DFT results

When a C atom (in C9H24HfN3; bonded to 3 H and C; C-C 1.52 Å) of the adsorbed product of the step Hf(NEtMe)4 → Hf(NEtMe)3* + NEtMe* on bare m-HfO$_{2}$($\bar{1}$11) surface (areal coverage of 0.76 per square nanometer) is calculated with r²SCAN ΔSCF on r²SCAN+rVV10 geometries (remark: its lab check passed, but had no case like this; the product may have lower forms), the C 1s BE (vs. E$_{vac}$ of the adsorbate-free surface, one-point calibration to experiment) is 290.16 eV.
We ran r2SCAN on an O atom (bonded to 1 In, 1 Ga and 1 Zn; 2.60 Å from the defect) at an O vacancy holding two H (charge 0; as two H on metals; the missing O was bonded to 2 In, 1 Ga and 1 Zn; nearest metals Ga at 1.8 Å, In at 2.2 Å, In at 2.3 Å, Zn at 2.3 Å and In at 3.6 Å) in a-InGaZnO$_{4}$ obtained at a quenching rate of 270 K ps⁻¹ (remark: such values missed their lab check; a learned potential made the glass) and found that its ¹⁷O quadrupole coupling C_Q (eQV_zz/h) is 4.97 MHz and its η (EFG) is 0.31.
We ran HSE06 on an Al–Zn defect pair ($\mathrm{Al_{Si}}$–$\mathrm{Zn_{Si}}$) in c-Si (q = 0, S = 1/2, approximate Cs symmetry) (remark: the cell is far too small for this state) and found that its total aluminum spin population is 0.01 electrons, its total silicon spin population is 0.90 electrons and its total zinc spin population is 0.09 electrons.
When the gas-phase ion-pair formation e⁻ + W(O)Me2 → W(O)Me⁺ + CH3⁻ + e⁻ is calculated with CCSD(T)//ωB97X-D3(BJ) (remark: not checked against measurements; a ground state's spin is unsure), the E$_{th}$ (thermochemical, 0 K) is 10.65 eV.
When the reaction CH3O* → CH3* + O* on Mo(321) is calculated with rev-vdW-DF2, the C-O bond length in the transition state (breaking bond) is 1.98 Å, the magnitude of the imaginary frequency at the transition state in the rigid-slab approximation is 578 cm⁻¹, the net Bader charge on the adsorbate in the activated complex is -0.82 e and the ZPE(TS) − ZPE(reactant state) is -0.13 eV.
When the gas-phase dissociative electron attachment e⁻ + LaCp3 → LaCp2⁻ + Cp is calculated with r²SCAN-D4//ωB97X-D3(BJ) (remark: not checked against measurements; a ground state's spin is unsure), the E$_{th}$ (thermochemical, 0 K) is 3.45 eV.
When Ar bound to the Sc vacancy in Al$_{3}$Sc (space group Pm$\bar{3}$m) (Ar at a site neighboring 12 Al) is calculated with r2SCAN (remark: not checked against measurements; the small cell strains the interstitial, raising its energy), the E$_{b}$ of interstitial Ar to the vacancy (no ZPE, E$_{b}$ > 0 for attraction) is 3.92 eV and the E$_{b}$ of interstitial Ar to the vacancy (with ZPE, E$_{b}$ > 0 for attraction) is 3.90 eV.
When the gas-phase dissociative electron attachment e⁻ + TaCl2(OH) → TaCl2⁻ + OH is calculated with PBE0-D3(BJ)//ωB97X-D3(BJ) (remark: not checked against measurements; a ground state's spin is unsure), the E$_{th}$ (thermochemical, 0 K) is 3.90 eV.
We ran B2GP-PLYP-D3(BJ)//ωB97X-D3(BJ) on the reaction SnF(OH)$_{3}$(g) + e⁻ → Sn(OH)$_{3}$⁺(g) + F⁻(g) + e⁻ (remark: not checked against measurements) and found that its E$_{th}$ (thermochemical, 0 K) is 9.46 eV.
When thermal ALD of IrAl on Al/Ir-terminated IrAl(110) from Ir(CH2CHCH2)3, then Al(CH3)3 (doses: 10 Pa for 2 s then 100 Pa for 10 s, with 5 s purges) is calculated with a mean-field microkinetic model on r²SCAN+rVV10//rev-vdW-DF2 (worse than guessing on published processes) (remark: this model missed its lab check; the model has no sink for the precursor's carbon, so any that stays limits growth; the cycles deposit an excess of the co-reactant's metal, with solid C favoured; the co-reactant alone keeps depositing its own metal), the net number of Al atoms deposited per unit area per cycle at 400 °C is 1.8 atoms/nm² and the net number of Ir atoms deposited per unit area per cycle at 400 °C is 0.0063 atoms/nm².
We ran LAK on r²SCAN geometries on a Zn atom (bonded to 5 O at 2.00 to 2.24 Å) in amorphous In-Zn oxide (In:Zn = 1:2) (defect-free, quenched sample 2) (remark: such values missed their lab check; a learned potential made the glass) and found that its C_Q (e²qQ/h) of ⁶⁷Zn is -10.8 MHz.
We ran HSE06 on complex of one oxygen vacancy and 2 fluorine atoms near the a-Al$_{2}$O$_{3}$/a-InGaZn$_{4}$O$_{7}$ interface (0.1 Å into the a-Al$_{2}$O$_{3}$ from interface 1) (remark: one site in one model; a nearby site is lower; a lower state of another sort isn't counted; a lower structure may be missing; not checked against measurements) and found that its passivation reaction energy referenced to F$_{2}$ molecules, with the Fermi level at mid-gap of amorphous InGaZn$_{4}$O$_{7}$ (negative = exothermic) is -6.21 eV and its reaction energy of defect + 2 HF → passivated defect + H$_{2}$ (negative if exothermic), Fermi level at mid-gap of amorphous InGaZn$_{4}$O$_{7}$ is -0.40 eV.
We ran r²SCAN-D4//ωB97X-D3(BJ) on gaseous Si(SiH3)Cl3 (name: trichloro(silyl)silane) (remark: not checked against measurements) and found that its AEA is 0.77 eV and its vertical detachment energy of the anion is 2.81 eV.
When WOCl$_{4}$ on Ru(0001) precovered with 0.25 ML O in hcp sites, (2×2) cell (coverage 0.99 per nm², reacted: split into WOCl3 (on O and Ru) and Cl (on Ru), 1 W-Cl bond opened) is calculated with r²SCAN+rVV10 (remark: not checked against measurements; other products may be lower), the reactive adsorption energy E$_{ads}$ vs. gas-phase adsorbate (more negative = stronger binding) is -3.60 eV.
When the gas-phase dissociative electron attachment e⁻ + CuO2 → CuO + O⁻ is calculated with PBE0-D3(BJ)//ωB97X-D3(BJ) (remark: not checked against measurements; the double hybrid and the other functionals disagree; a ground state's spin is unsure), the E$_{th}$ (thermochemical, 0 K) is 1.36 eV.
We ran r²SCAN ΔSCF on r²SCAN+rVV10 geometries on a C atom (bonded to 2 H, N and C; one of 6 alike) of gaseous (tert-butylimido)tris(diethylamido)niobium (Nb(NtBu)(NEt2)3) (isolated gas-phase molecule) (remark: its lab check passed, but lacked some of these elements) and found that its C 1s core ionization energy (vacuum-level reference, calibrated using one measured peak) is 290.74 eV, its C 1s binding energy shift relative to C bonded to 4 H in gas-phase CH$_{4}$ is -0.10 eV, its C 1s XPS shift due to initial-state effects, relative to C with 4 bonded H neighbors in CH$_{4}$ vapor is 1.12 eV and its core-hole screening part of the C 1s CLS relative to C coordinated to 4 H in an isolated CH$_{4}$ molecule is -1.22 eV.
When the hexagonal stacking inclusion, four layers thick, on (111) in GaSb (space group F$\bar{4}$3m) (two-interface total) is calculated with LDA on r²SCAN geometries (remark: not checked against measurements), the fault energy per unit area is 98.2 mJ/m².
When gaseous SF4 is calculated with PBE0-D3(BJ), the permanent electric dipole moment is 0.61 D, the ε$_{HOMO}$ is -9.93 eV, the calculated HOMO-LUMO energy gap is 7.87 eV, the zero point energy is 30.8 kJ/mol, the standard molar entropy at 298 K is 295 J/(mol K) and the harmonic wavenumber of the strongest infrared band is 740 cm⁻¹.
When H2S adsorbed on graphite(0001) (molecular adsorbate, areal density 0.77 nm⁻²) is calculated with r²SCAN+rVV10 (remark: not checked against measurements), the E$_{ad}$ (negative values indicate attraction to the surface) is -0.19 eV.
When a threefold-coordinated As with a dangling bond (bonded to three Ga) near the HfO$_{2}$/GaAs(110) interface (1.2 Å into the GaAs from interface 2, the lower (110) face of GaAs against HfO2, total charge +1, reaction: among the atoms of As-H + H on an anion, a step that breaks As-H and O-H and forms As-H and As-H) is calculated with HSE06 (remark: one path at one site in one model; a more direct path may be much lower; not checked against measurements), the E$_{saddle}$ w.r.t. isolated dangling bond (q = 0) + H$_{2}$(g) + hole at the GaAs VB edge is 0.93 eV.
We ran r²SCAN+rVV10 on one Bi atom on a free-standing 1H-WSe$_{2}$ sheet missing one complete WSe_6 trigonal prism (remark: this method missed its lab check; the empty opening is metastable) and found that its binding strength at the deepest site, measured from the isolated atom (positive if bound) is 5.85 eV, its most favourable site energy per Bi atom relative to bulk Bi is -3.31 eV and its energy at the most stable site relative to an adatom on the pristine sheet is -5.56 eV.
When hfac ligand transfer from SiHOC(CF$_{3}$)(CHC(CF$_{3}$)(O))* to the Ir(211) surface to give SiH* (hfac: hexafluoroacetylacetonate) is calculated with harmonic transition-state theory on rev-vdW-DF2 (remark: this method missed its lab check on barriers), the log10(k$_{1}$/s⁻¹), forward step, T = 200 °C is 5.7, the log10(k$_{1}$/s⁻¹), forward step, T = 300 °C is 7.0, the log10(k$_{1}$/s⁻¹), forward step, T = 400 °C is 7.9 and the log10 of the reverse rate coefficient in s⁻¹ per surface site at 300 °C, for unit coverages of the reacting species is 2.5.
When the reaction H* + H* → H2(g) (recombinative desorption) at neighbouring atoms of two dimers in one row (Ge-H and Ge-H) on H-covered Ge(001) 2×1 with one C atom bonded to the first atom as its dimer partner (surface supercell of 2.56 nm²) is calculated with transition-state theory on rev-vdW-DF2//r²SCAN+rVV10 (remark: r2SCAN+rVV10 missed its lab check on barriers), the log10 k (k in s⁻¹) at 300 °C is 1.8, the log10 k (k in s⁻¹) at 400 °C is 3.5 and the log10 k (k in s⁻¹) at 500 °C is 4.8.
We ran HSE06 on Ir incorporated on the Al sublattice in α-Al$_{2}$O$_{3}$ (net spin moment: 1 μB for charge -1, 2 μB for charge -2) (remark: one charge is never the lowest (negative U); the spin is unsure; such values missed their lab check) and found that its Franck–Condon energy E$_{FC}$ in final charge state -1, from the ground-state geometry of initial charge state -2 is 1.85 eV, its S$_{HR}$ in charge state -1, from the geometry of charge state -2 is 39, its effective vibrational quantum ħΩ at charge -1 along the generalized coordinate Q between charge states -1 and -2 is 41 meV, its Franck–Condon energy E$_{FC}$ in final charge state -2, from the ground-state geometry of initial charge state -1 is 1.83 eV, its S$_{HR}$ in charge state -2, from the geometry of charge state -1 is 44 and its effective vibrational quantum ħΩ at charge -2 along the generalized coordinate Q between charge states -1 and -2 is 35 meV.
We ran ωB97X-D3(BJ) on the gas-phase ligand exchange TaF5 + SiH(CH3)3 → TaHF4 + SiF(CH3)3 and found that its bond length r(Ta–F) (reactant 1, reacting bond) is 1.85 Å, its Mayer bond order of the reacting Ta-F bond in the first reactant is 1.07, its atomic charge of Ta in the first reactant from Hirshfeld population analysis is 1.04 e, its Si–H bond length (reacting bond, second reactant) is 1.49 Å, its second-reactant Mayer bond order for the Si–H bond that undergoes reaction is 0.94 and its Si Hirshfeld charge (reactant 2) is 0.36 e.
We ran PBE0-D3(BJ)//ωB97X-D3(BJ) on MoOCl$_{4}$ + SiH$_{2}$Cl$_{2}$ → MoH(O)Cl$_{3}$ + SiHCl$_{3}$ (gas-phase ligand exchange) (remark: not checked against measurements) and found that its enthalpy change from reactants to products at 298 K is -40.9 kJ/mol.
When a Si–O defect pair ($\mathrm{Si_{C}}$–$\mathrm{O_{i}}$) in 4H-SiC (4H polytype, charge +2, C1 symmetry, local vibrational mode: the 2nd highest of 5, mostly of atoms other than the defect's O and Si, in a phonon gap) is calculated with PBEsol at r²SCAN's lattice (remark: its lab check passed, but had no case like this), the harmonic vibrational frequency is 693 cm⁻¹.
We ran r2SCAN on an In atom (bonded to 5 O; 3.63 Å from the defect) at an O vacancy (charge +2; the missing O was bonded to 3 In; nearest metals In at 2.2 Å, In at 2.2 Å, In at 2.7 Å, In at 3.4 Å and In at 3.6 Å) in amorphous phase of In-Ga-Zn-O with 3:1:1 cation stoichiometry (remark: such values missed their lab check, which had only other elements; a learned potential made the glass; includes a lasting rearrangement of the glass) and found that its ¹¹⁵In NMR quadrupolar coupling parameter C_Q is 293 MHz and its η (EFG) is 0.36.
When the gas-phase ion-pair formation e⁻ + CoCl2(SMe2) → CoCl(SMe2)⁺ + Cl⁻ + e⁻ is calculated with ωB97M-V//ωB97X-D3(BJ) (remark: not checked against measurements), the E$_{th}$ (thermochemical, 0 K) is 7.36 eV.
We ran HSE06-D3(BJ)//r²SCAN+rVV10 with a CCSD(T) cluster correction on the etch step (*O)2SiF2 + CHF3(g) → (*O)SiF3 + *OCHF2 (CHF3 breaking the Si-O back bond) on (0001)-oriented α-quartz (SiO$_{2}$) with surface fluorine at an areal density of 9.7 atoms/nm² (in-plane cell area of 1.44 nm²) (remark: not checked against measurements) and found that its ΔE$_{ads}$ prior to reaction (< 0 when bound) is -0.16 eV and its ΔE$_{rxn}$ from isolated reactants to product is 1.33 eV.
When rutile TiO2 with 1 Si for Ti in 8 formula units ((101) film clamped to the lattice of SnO2, space group P1, the ideal rutile cell's axes) is calculated with r²SCAN+rVV10 (remark: this method missed its lab check; the cell is polar, so this may be a frozen ferroelectric's response; r2SCAN+rVV10 missed a lab check of how strain shifts anatase's soft mode; undoped rutile TiO2 comes out much too soft), the wavenumber of the soft transverse optical phonon polarised along a is 91 cm⁻¹, the soft-mode wavenumber along b is 59 cm⁻¹, the frequency of the c-polarised soft phonon is 114 cm⁻¹, the fractional soft-mode contribution to ε$_{ion}$ along a is 0.26, the proportion of the ionic dielectric response along b arising from the soft phonon is 0.38 and the relative weight of the soft mode in the phonon part of the permittivity (E ∥ c) is 0.19.
We ran r²SCAN+rVV10 on an ordinary bond between two As atoms in the near-interface region of Al$_{2}$O$_{3}$ on (001)-oriented, As-terminated In$_{0.5}$Ga$_{0.5}$As (1.2 Å into the In0.5Ga0.5As from interface 1, the upper As-terminated (001) face of In0.5Ga0.5As against Al2O3, total charge 0, reaction: among the atoms of As-As + HF, a step that breaks As-As, Al-O and F-H and forms As-As, As-H, Al-F and Al-F) (remark: one path at one site in one model; a more direct path may be much lower; an end point may not be fully relaxed; not checked against measurements) and found that its E$_{a}$,rev is 1.79 eV.